Relaxed structures from a DFT study of these cases:
- an O vacancy with added F near the interface of SiO2 on Si(001) (model 2)
- an O vacancy near the interface of SiO2 on Si(001) (model 2)

They can include metastable forms and reference structures, such as a clean host or a free molecule. Learned potentials proposed many of the starting structures, and made any amorphous part.

A periodic cell (FH6O83Si167, net moment 1 μB), relaxed in r2SCAN:
257
Lattice="12.1738 0 0 0 12.1738 0 0.0833 -0.0539 29.9199" pbc="T T T"
H 12.112 8.198 0.059
Si 9.058 6.974 0.216
Si 7.016 10.762 0.55
Si 4.084 5.262 0.664
O 7.839 7.953 0.672
Si 0.927 0.422 0.805
O 8.593 5.594 0.924
H 3.519 1.25 1.111
Si 10.039 3.024 1.084
O 3.829 6.812 1.055
Si 11.153 7.778 1.095
O 2.034 11.44 1.145
Si 4.905 1.777 1.217
Si 12.173 4.117 1.232
Si 10.898 11.662 1.253
Si 7.3 8.862 1.948
O 2.968 9.121 1.886
Si 6.134 0.074 2.217
Si 8.717 4.611 2.229
Si 1.117 2.352 2.291
Si 4.722 3.778 2.365
Si 3.519 7.668 2.412
Si 9.904 1.168 2.475
Si 12.036 6.092 2.469
Si 10.979 9.679 2.467
Si 2.498 10.585 2.458
Si 6.72 4.302 3.531
Si 5.566 8.023 3.504
Si 7.914 0.689 3.636
Si 9.016 9.217 3.624
Si 4.336 11.523 3.615
Si 2.938 3.031 3.673
Si 1.776 6.704 3.708
Si 10.251 5.486 3.821
Si 0.617 10.252 3.83
Si 11.628 1.837 3.869
Si 6.11 6.154 4.896
Si 3.658 1.194 4.972
Si 7.291 2.509 4.987
Si 2.373 4.864 5.048
Si 9.618 7.379 5.046
Si 4.917 9.74 5.013
Si 8.473 11.024 5.019
Si 0.027 12.137 5.129
Si 10.954 3.684 5.154
Si 1.199 8.461 5.168
Si 5.467 1.865 6.344
Si 4.269 5.513 6.305
Si 1.873 0.603 6.414
Si 9.092 3.071 6.424
Si 7.833 6.739 6.405
Si 11.478 7.923 6.435
Si 3.078 9.132 6.399
Si 6.68 10.392 6.401
Si 10.313 11.578 6.406
Si 0.596 4.305 6.483
Si 6.072 0.048 7.732
Si 4.862 3.695 7.713
Si 3.651 7.31 7.735
Si 9.716 1.235 7.763
Si 1.23 2.438 7.771
Si 8.479 4.91 7.765
Si 12.121 6.125 7.817
Si 7.255 8.569 7.767
Si 10.915 9.768 7.782
Si 2.461 10.962 7.769
Si 7.892 0.626 9.106
Si 11.563 1.825 9.119
Si 3.046 3.083 9.115
Si 6.663 4.29 9.124
Si 1.81 6.758 9.12
Si 5.429 7.962 9.12
Si 9.083 9.166 9.124
Si 0.6 10.38 9.111
Si 4.266 11.622 9.116
Si 10.296 5.505 9.155
Si 12.177 0.009 10.51
Si 3.642 1.253 10.495
Si 7.257 2.427 10.465
Si 10.922 3.646 10.467
Si 2.422 4.92 10.458
Si 6.056 6.146 10.461
Si 9.7 7.364 10.486
Si 1.203 8.585 10.5
Si 4.843 9.806 10.478
Si 8.508 10.998 10.49
Si 9.089 2.996 11.803
Si 0.581 4.309 11.789
Si 4.245 5.535 11.825
Si 7.862 6.785 11.821
Si 11.522 7.993 11.845
Si 6.666 10.425 11.826
Si 1.834 0.625 11.882
Si 5.45 1.848 11.879
Si 3.021 9.243 11.857
Si 10.349 11.557 11.873
Si 8.421 4.866 13.036
Si 1.221 2.505 13.148
Si 12.088 6.127 13.127
Si 3.667 7.402 13.135
Si 9.707 1.189 13.22
Si 4.857 3.712 13.203
Si 7.328 8.66 13.194
Si 6.011 0.003 13.259
Si 10.968 9.776 13.325
Si 2.409 10.998 13.345
Si 10.19 5.472 14.381
Si 1.764 6.823 14.382
Si 11.583 1.883 14.479
Si 3.028 3.102 14.538
Si 6.714 4.306 14.529
Si 5.502 8.025 14.492
Si 7.858 0.553 14.584
Si 9.108 9.214 14.678
Si 4.244 11.554 14.747
Si 0.591 10.411 14.778
Si 2.506 5.071 15.713
Si 7.384 2.465 15.842
Si 10.863 3.695 15.763
Si 6.345 6.266 15.784
Si 9.374 7.154 15.803
Si 12.139 0.209 16.027
Si 3.642 1.328 15.978
Si 1.143 8.429 16.018
Si 4.849 9.629 16.114
Si 8.47 11.018 16.141
O 7.852 6.718 16.418
Si 0.33 5.107 16.524
Si 4.227 6.137 16.982
Si 11.507 7.147 16.973
Si 10.088 0.276 17.241
Si 5.555 2.016 17.189
Si 9.323 2.594 17.192
Si 3.212 8.293 17.307
Si 1.819 0.857 17.401
Si 6.726 10.03 17.541
O 5.312 3.402 18.005
H 2.211 11.831 18.183
O 5.973 0.929 18.32
F 0.288 3.538 18.334
Si 4.274 4.49 18.594
O 11.341 7.38 18.597
O 9.075 3.301 18.67
O 2.846 3.736 18.797
O 10.662 9.913 18.754
Si 1.587 2.739 18.866
O 3.035 8.533 18.933
Si 5.977 11.659 19.04
Si 7.311 8.45 19.319
Si 10.665 11.459 19.262
O 6.373 7.102 19.438
O 8.896 8.047 19.364
Si 10.463 8.451 19.418
O 4.487 11.398 19.643
O 12.146 11.844 19.842
O 4.864 4.961 20.024
Si 9.152 3.056 20.27
O 6.989 11.718 20.302
O 1.191 2.62 20.421
Si 3.028 8.297 20.541
O 9.621 11.6 20.503
O 10.705 2.799 20.649
Si 5.49 6.341 20.589
H 7.025 9.204 20.56
O 8.325 1.736 20.661
O 11.096 8.526 20.896
O 2.339 -0.002 20.964
Si 8.277 0.169 21.033
O 4.229 7.289 20.994
O 1.562 7.798 21.017
Si 3.68 11.252 21.036
O 8.504 4.294 21.099
O 3.291 9.708 21.266
Si 0.751 12.022 21.262
Si 12.097 2.579 21.43
Si 0.097 7.771 21.716
O 6.471 5.884 21.806
O 11.804 6.219 21.778
O 0.07 1.093 22.061
O 0.597 10.727 22.184
Si 7.449 4.673 22.288
O 4.628 11.694 22.26
H 8.166 -0.023 22.478
O 12.203 3.696 22.568
O 6.615 3.335 22.693
Si 12.011 5.225 23.026
O 0.08 8.472 23.195
Si 12.203 10.061 23.53
O 8.238 5.147 23.627
O 1.17 5.746 23.75
Si 4.618 -0.007 23.799
O 4.976 1.563 23.795
O 10.71 10.65 23.777
Si 6.157 2.612 24.074
O 10.798 5.378 24.065
O 3.142 11.88 24.402
O 9.627 3.156 24.735
Si 9.441 4.769 24.652
O 5.716 11.402 24.688
O 7.395 1.828 24.784
O 0.979 10.414 24.802
O 8.215 10.634 24.792
O 5.59 6.37 24.925
O 3.265 5.139 25.01
O 6.33 8.879 24.974
Si 9.749 11.06 25.015
O 5.575 3.751 25.053
O 9.722 0.508 25.197
Si 1.689 5.371 25.217
Si 8.891 1.887 25.419
Si 6.742 10.385 25.383
Si 4.783 5.079 25.475
Si 2.374 10.931 25.457
O 0.986 3.963 25.645
Si 6.04 7.591 25.884
O 3.309 9.677 25.873
O 9.202 5.416 26.116
O 1.344 6.605 26.214
O 10.322 10.158 26.225
O 2.898 2.409 26.632
O 7.367 7.207 26.721
O 0.433 1.538 26.821
Si 1.365 2.888 26.804
O 2.107 11.714 26.841
O 4.855 7.897 26.942
O 8.791 2.201 26.999
O 6.697 10.524 27.015
O 4.774 5.157 27.09
H 3.618 2.675 27.215
Si 8.277 6.008 27.302
Si 3.73 8.99 27.288
O 12.023 8.486 27.491
Si 1.104 7.423 27.596
Si 11.126 9.854 27.581
Si 0.892 0.208 27.663
O 7.324 4.794 27.815
O 11.995 11.192 27.872
O 2.427 8.3 27.951
O 5.419 2.921 28.085
O 1.1 3.672 28.177
Si 5.776 4.509 28.163
O 5.495 0.294 28.262
O 4.413 10.059 28.309
Si 5.83 10.868 28.37
O 9.281 0.143 28.489
Si 8.877 1.713 28.522
O 9.15 6.615 28.528
O 0.906 6.275 28.737
O 9.994 9.773 28.765
Si 5.857 1.674 29.039
O 1.284 0.728 29.151
O 7.454 1.819 29.274
Si 1.289 4.785 29.312
O 9.868 2.65 29.391
O 5.467 5.147 29.606
Si 9.385 11.089 29.582
O 2.866 4.72 29.744

A periodic cell (FH6O83Si167, net moment 1 μB), relaxed in r2SCAN:
257
Lattice="12.1738 0 0 0 12.1738 0 0.0833 -0.0539 29.9199" pbc="T T T"
H 12.123 8.169 0.053
Si 9.072 6.936 0.207
Si 7.025 10.732 0.53
Si 4.111 5.232 0.663
O 7.853 7.918 0.658
Si 0.94 0.389 0.8
O 8.608 5.56 0.923
H 3.53 1.217 1.106
Si 10.066 2.993 1.083
O 3.86 6.782 1.053
Si 11.167 7.741 1.09
O 2.048 11.404 1.135
Si 4.915 1.746 1.212
Si 0.029 4.083 1.212
Si 10.912 11.626 1.244
Si 7.315 8.828 1.933
O 2.988 9.083 1.881
Si 6.149 0.038 2.204
Si 8.738 4.574 2.225
Si 1.138 2.316 2.285
Si 4.739 3.742 2.366
Si 3.541 7.633 2.41
Si 2.515 10.548 2.448
Si 9.925 1.132 2.471
Si 12.058 6.052 2.459
Si 10.995 9.642 2.46
Si 6.742 4.255 3.529
Si 5.59 7.982 3.501
Si 7.933 0.643 3.627
Si 9.033 9.172 3.614
Si 4.356 11.479 3.609
Si 2.959 2.985 3.673
Si 1.798 6.658 3.701
Si 10.276 5.441 3.816
Si 0.639 10.205 3.822
Si 11.651 1.793 3.864
Si 6.133 6.108 4.893
Si 3.681 1.145 4.97
Si 7.312 2.459 4.984
Si 2.395 4.818 5.046
Si 9.641 7.332 5.039
Si 4.94 9.695 5.011
Si 8.493 10.976 5.012
Si 0.052 12.089 5.121
Si 10.977 3.636 5.15
Si 1.224 8.412 5.164
Si 5.491 1.809 6.345
Si 4.294 5.458 6.305
Si 1.897 0.544 6.412
Si 9.117 3.014 6.419
Si 7.86 6.685 6.401
Si 11.503 7.868 6.429
Si 3.105 9.073 6.4
Si 6.706 10.34 6.401
Si 10.339 11.52 6.395
Si 0.621 4.25 6.481
Si 6.097 -0.008 7.736
Si 4.886 3.637 7.714
Si 3.683 7.25 7.743
Si 9.745 1.172 7.754
Si 1.255 2.378 7.767
Si 8.506 4.853 7.76
Si 12.146 6.068 7.814
Si 7.283 8.512 7.766
Si 10.94 9.71 7.777
Si 2.483 10.9 7.769
Si 7.929 0.56 9.102
Si 11.589 1.757 9.113
Si 3.071 3.015 9.116
Si 6.694 4.226 9.121
Si 1.836 6.691 9.121
Si 5.468 7.896 9.13
Si 9.113 9.102 9.124
Si 0.623 10.313 9.112
Si 4.289 11.554 9.116
Si 10.324 5.438 9.152
Si 3.667 1.181 10.497
Si 7.302 2.363 10.457
Si 10.949 3.575 10.463
Si 2.445 4.85 10.459
Si 6.104 6.075 10.473
Si 9.731 7.296 10.486
Si 1.226 8.514 10.504
Si 4.866 9.739 10.484
Si 8.533 10.928 10.492
Si 12.199 12.115 10.509
Si 9.126 2.931 11.814
Si 0.605 4.22 11.792
Si 4.279 5.457 11.815
Si 7.917 6.704 11.847
Si 6.691 10.353 11.83
Si 1.855 0.547 11.885
Si 5.499 1.762 11.854
Si 11.547 7.916 11.853
Si 3.042 9.168 11.865
Si 10.371 11.49 11.875
Si 8.511 4.797 13.088
Si 12.12 6.042 13.126
Si 3.685 7.314 13.134
Si 9.729 1.119 13.228
Si 1.247 2.419 13.162
Si 4.922 3.623 13.16
Si 7.337 8.58 13.196
Si 10.984 9.702 13.321
Si 6.041 12.106 13.264
Si 2.425 10.921 13.357
Si 1.802 6.697 14.37
Si 11.602 1.792 14.501
Si 3.108 3.002 14.491
Si 6.75 4.242 14.519
Si 10.275 5.399 14.469
Si 5.512 7.939 14.502
Si 7.878 0.499 14.602
Si 9.113 9.158 14.669
Si 4.268 11.487 14.749
Si 0.596 10.315 14.784
Si 2.587 4.953 15.665
Si 7.422 2.43 15.85
Si 10.985 3.621 15.84
Si 6.339 6.176 15.803
Si 9.361 7.098 15.806
Si 3.674 1.261 15.979
Si 1.165 8.287 15.972
Si 12.152 0.115 16.056
Si 4.856 9.553 16.105
Si 8.482 10.958 16.16
O 7.851 6.644 16.416
Si 0.754 4.29 16.907
Si 4.23 6 17.038
Si 11.321 7.567 17.102
Si 5.586 1.981 17.193
Si 9.36 2.577 17.218
Si 10.098 0.218 17.292
Si 3.221 8.193 17.282
Si 1.828 0.804 17.39
Si 6.734 9.951 17.546
O 11.026 8.868 18.045
O 5.347 3.325 18.084
O 6.06 0.842 18.241
F 11.615 6.418 18.207
H 2.214 11.769 18.167
Si 1.513 2.888 18.543
O 9.117 3.363 18.663
Si 4.281 4.368 18.716
O 3.027 8.529 18.881
Si 6.046 11.616 19.035
O 2.93 3.528 19.064
O 8.88 7.863 19.288
Si 7.305 8.357 19.297
Si 10.188 8.816 19.43
O 6.33 7.049 19.454
Si 10.407 11.727 19.518
O 9.64 10.302 19.643
O 4.546 11.393 19.623
O 0.476 2.882 19.791
O 11.999 11.681 19.892
O 4.879 4.931 20.11
Si 8.895 3.267 20.269
O 7.088 11.756 20.276
Si 2.998 8.326 20.489
H 7.093 9.143 20.537
O 7.819 2.095 20.562
Si 5.434 6.355 20.636
O 11.177 8.502 20.636
O 9.649 0.352 20.706
O 2.308 0.046 20.768
O 10.319 2.987 20.982
O 8.255 4.573 20.989
O 4.178 7.323 20.97
O 1.552 7.787 20.955
Si 3.639 11.292 20.954
Si 8.079 0.582 21.065
Si 11.895 2.754 21.209
O 3.216 9.757 21.189
Si 0.738 12.11 21.176
Si 0.077 7.822 21.612
O 0.137 1.302 21.788
O 11.729 6.309 21.772
O 6.324 6.018 21.952
O 4.532 11.743 22.213
O 0.189 3.821 22.312
Si 7.354 4.815 22.329
O 0.681 10.976 22.296
H 7.876 0.419 22.506
O 6.597 3.442 22.773
Si 12.036 5.259 22.946
O 12.221 8.607 23.041
Si 12.218 10.159 23.513
O 8.261 5.242 23.607
O 1.164 5.794 23.72
Si 4.587 0.011 23.761
O 4.966 1.576 23.756
O 10.716 10.72 23.766
O 10.836 5.273 24.011
Si 6.119 2.641 24.102
O 3.13 11.895 24.409
Si 9.445 4.778 24.617
O 5.705 11.386 24.599
O 9.552 3.161 24.715
O 8.206 10.635 24.746
O 7.335 1.837 24.828
O 0.978 10.385 24.828
O 6.328 8.87 24.941
O 3.249 5.209 25.016
O 5.623 6.341 24.96
Si 9.731 11.078 25.003
O 5.495 3.728 25.11
O 9.676 0.521 25.211
Si 1.664 5.394 25.188
Si 6.727 10.387 25.327
Si 8.843 1.899 25.429
Si 4.754 5.091 25.508
Si 2.378 10.928 25.458
O 0.994 3.962 25.598
Si 6.066 7.594 25.878
O 3.331 9.682 25.859
O 9.234 5.438 26.084
O 1.288 6.607 26.199
O 10.307 10.157 26.201
O 2.916 2.415 26.574
O 7.407 7.241 26.709
O 0.453 1.543 26.807
Si 1.384 2.894 26.763
O 2.114 11.705 26.848
O 4.881 7.903 26.935
O 8.785 2.215 27.011
O 6.674 10.539 26.959
O 4.733 5.161 27.125
H 3.635 2.659 27.168
Si 8.296 6.015 27.27
Si 3.743 8.988 27.273
O 12.024 8.494 27.491
Si 1.101 7.424 27.587
Si 11.12 9.858 27.556
Si 0.894 0.209 27.652
O 7.312 4.81 27.755
O 11.979 11.205 27.841
O 2.436 8.29 27.919
O 5.438 2.915 28.076
O 1.14 3.687 28.135
Si 5.78 4.507 28.154
O 5.515 0.292 28.253
O 4.418 10.058 28.299
Si 5.837 10.864 28.339
O 9.275 0.135 28.487
Si 8.882 1.707 28.526
O 9.165 6.581 28.52
O 0.933 6.274 28.735
O 9.992 9.766 28.743
Si 5.87 1.67 29.034
O 1.283 0.712 29.147
O 7.464 1.82 29.289
Si 1.318 4.777 29.292
O 9.889 2.628 29.391
O 5.503 5.117 29.616
Si 9.389 11.074 29.572
O 2.891 4.701 29.741

A periodic cell (FH6O83Si167, net moment 1 μB), relaxed in r2SCAN:
257
Lattice="12.1738 0 0 0 12.1738 0 0.0833 -0.0539 29.9199" pbc="T T T"
H 12.117 8.192 0.052
Si 9.06 6.962 0.201
Si 7.019 10.758 0.539
Si 4.102 5.261 0.662
O 7.844 7.945 0.661
Si 0.928 0.419 0.809
O 8.597 5.586 0.917
H 3.516 1.246 1.117
Si 10.05 3.022 1.085
O 3.856 6.812 1.054
Si 11.155 7.769 1.086
O 2.037 11.435 1.14
Si 4.903 1.772 1.216
Si 0.013 4.11 1.215
Si 10.901 11.656 1.254
Si 7.308 8.854 1.938
O 2.977 9.114 1.883
Si 6.137 0.066 2.211
Si 8.724 4.606 2.226
Si 1.123 2.348 2.291
Si 4.728 3.772 2.366
Si 3.531 7.663 2.41
Si 9.909 1.163 2.474
Si 12.044 6.082 2.459
Si 10.984 9.668 2.461
Si 2.504 10.578 2.453
Si 6.729 4.29 3.532
Si 5.577 8.015 3.505
Si 7.918 0.678 3.633
Si 9.021 9.205 3.619
Si 4.342 11.512 3.614
Si 2.946 3.021 3.675
Si 1.785 6.691 3.7
Si 10.261 5.476 3.816
Si 0.625 10.238 3.825
Si 11.634 1.829 3.868
Si 6.119 6.143 4.897
Si 3.665 1.181 4.973
Si 7.296 2.495 4.988
Si 2.381 4.854 5.047
Si 9.627 7.367 5.043
Si 4.927 9.729 5.015
Si 8.478 11.011 5.017
Si 0.034 12.124 5.123
Si 10.958 3.673 5.153
Si 1.21 8.445 5.165
Si 5.474 1.848 6.35
Si 4.279 5.496 6.307
Si 1.878 0.583 6.412
Si 9.098 3.054 6.424
Si 7.846 6.724 6.407
Si 11.489 7.906 6.431
Si 3.09 9.111 6.402
Si 6.69 10.378 6.406
Si 10.322 11.56 6.402
Si 0.604 4.289 6.481
Si 6.08 0.031 7.741
Si 4.869 3.678 7.718
Si 3.667 7.288 7.744
Si 9.726 1.216 7.761
Si 1.236 2.419 7.768
Si 8.487 4.892 7.767
Si 12.129 6.107 7.816
Si 7.269 8.553 7.774
Si 10.924 9.749 7.779
Si 2.464 10.941 7.767
Si 7.908 0.606 9.111
Si 11.572 1.804 9.118
Si 3.051 3.06 9.116
Si 6.674 4.269 9.13
Si 1.819 6.734 9.12
Si 5.45 7.934 9.132
Si 9.1 9.148 9.131
Si 0.606 10.355 9.112
Si 4.267 11.597 9.116
Si 10.306 5.481 9.156
Si 12.186 -0.014 10.508
Si 3.648 1.229 10.496
Si 7.279 2.409 10.471
Si 10.934 3.623 10.472
Si 2.424 4.896 10.46
Si 6.079 6.117 10.484
Si 9.71 7.337 10.489
Si 1.207 8.556 10.503
Si 4.841 9.778 10.477
Si 8.523 10.979 10.499
Si 9.109 2.98 11.821
Si 0.589 4.278 11.803
Si 4.25 5.502 11.827
Si 6.668 10.395 11.813
Si 1.839 0.596 11.884
Si 5.469 1.813 11.866
Si 7.896 6.748 11.852
Si 11.527 7.959 11.852
Si 3.022 9.207 11.864
Si 10.365 11.549 11.886
Si 8.492 4.842 13.097
Si 12.099 6.099 13.145
Si 3.644 7.354 13.148
Si 9.737 1.187 13.246
Si 1.237 2.473 13.161
Si 4.888 3.674 13.183
Si 7.303 8.63 13.187
Si 6.028 12.143 13.248
Si 10.965 9.745 13.314
Si 2.415 10.967 13.346
Si 1.763 6.761 14.413
Si 11.608 1.897 14.532
Si 3.076 3.048 14.521
Si 6.728 4.286 14.528
Si 10.248 5.467 14.486
Si 5.482 7.975 14.496
Si 7.869 0.536 14.577
Si 9.077 9.229 14.652
Si 4.266 11.515 14.736
Si 0.582 10.364 14.764
Si 2.535 5.001 15.703
Si 7.417 2.454 15.826
Si 6.306 6.221 15.807
Si 9.303 7.185 15.792
Si 10.995 3.737 15.907
Si 12.154 0.16 16.012
Si 3.688 1.281 15.973
Si 1.114 8.369 16.018
Si 4.827 9.578 16.105
Si 8.47 11.012 16.147
O 7.813 6.707 16.424
Si 4.203 6.035 17.047
Si 11.354 7.298 16.992
Si 0.757 4.379 17.096
Si 10.1 0.293 17.231
Si 5.608 1.999 17.194
Si 9.349 2.617 17.191
Si 3.189 8.227 17.313
Si 1.858 0.725 17.358
Si 6.718 9.977 17.523
O 5.426 3.391 18.024
H 2.247 11.676 18.108
O 6.041 0.89 18.297
F 0.605 5.501 18.288
Si 1.594 2.765 18.527
O 11.224 7.591 18.594
O 9.062 3.327 18.663
Si 4.31 4.363 18.685
O 3.014 8.542 18.919
O 10.304 10.028 18.873
O 3.02 3.426 19.001
Si 6.013 11.619 19.01
Si 10.592 11.564 19.313
Si 7.21 8.428 19.36
O 6.274 7.08 19.455
O 8.783 8.004 19.521
Si 10.306 8.547 19.504
O 4.524 11.385 19.615
O 0.627 2.795 19.832
O 12.134 11.742 19.824
O 4.877 4.911 20.097
Si 8.943 3.122 20.267
O 7.053 11.638 20.256
Si 2.975 8.324 20.527
O 8.013 1.847 20.58
Si 5.408 6.339 20.632
H 6.84 9.201 20.566
O 9.657 11.943 20.588
O 2.359 0.032 20.844
O 10.403 2.811 20.873
O 11.035 8.666 20.933
Si 8.189 0.304 21.026
O 8.295 4.405 21.016
O 4.117 7.261 20.994
O 1.487 7.894 20.985
Si 3.684 11.272 20.988
Si 11.97 2.696 21.203
O 3.284 9.734 21.239
Si 0.779 12.088 21.19
Si 12.219 7.89 21.722
O 0.184 1.265 21.849
O 11.72 6.357 21.787
O 6.361 5.972 21.898
O 4.603 11.726 22.229
O 0.147 3.836 22.274
Si 7.359 4.751 22.307
O 0.647 10.907 22.258
H 8.043 0.145 22.474
O 6.569 3.398 22.743
Si 12.018 5.269 22.931
O 0.092 8.595 23.191
O 8.242 5.198 23.596
Si 12.214 10.178 23.551
O 1.154 5.778 23.709
Si 4.604 0.009 23.774
O 4.947 1.58 23.778
O 10.71 10.741 23.779
O 10.817 5.277 23.994
Si 6.11 2.637 24.099
O 3.138 11.894 24.397
Si 9.434 4.773 24.614
O 5.711 11.409 24.645
O 9.561 3.159 24.728
O 7.335 1.841 24.816
O 8.206 10.634 24.77
O 5.594 6.361 24.945
O 6.314 8.886 24.949
O 0.961 10.478 24.856
O 3.236 5.2 25.011
Si 9.728 11.088 25.019
O 5.509 3.749 25.094
O 9.668 0.528 25.233
Si 1.653 5.399 25.183
Si 8.835 1.905 25.438
Si 6.728 10.393 25.354
Si 4.745 5.098 25.497
Si 2.382 10.966 25.476
O 0.967 3.978 25.607
Si 6.045 7.603 25.875
O 3.309 9.7 25.873
O 9.217 5.449 26.074
O 1.287 6.622 26.187
O 10.309 10.17 26.215
O 2.912 2.458 26.553
O 7.385 7.241 26.702
O 0.448 1.557 26.811
Si 1.375 2.911 26.764
O 4.863 7.912 26.935
O 2.143 11.752 26.866
O 8.757 2.229 27.017
O 6.678 10.537 26.986
O 4.732 5.17 27.114
H 3.621 2.654 27.174
Si 8.283 6.024 27.266
Si 3.731 8.999 27.281
O 12.019 8.502 27.489
Si 1.093 7.432 27.58
Si 11.126 9.873 27.566
Si 0.9 0.23 27.661
O 7.308 4.817 27.76
O 12.002 11.21 27.844
O 2.426 8.296 27.927
O 5.431 2.926 28.078
O 1.141 3.691 28.145
Si 5.771 4.518 28.151
O 5.501 0.301 28.259
O 4.411 10.064 28.309
Si 5.829 10.873 28.355
O 9.279 0.157 28.49
Si 8.869 1.724 28.532
O 9.149 6.603 28.513
O 0.914 6.281 28.723
O 10 9.79 28.755
Si 5.858 1.681 29.039
O 1.273 0.743 29.156
O 7.452 1.823 29.299
Si 1.306 4.792 29.294
O 9.869 2.657 29.393
O 5.488 5.137 29.608
Si 9.387 11.098 29.578
O 2.877 4.731 29.747
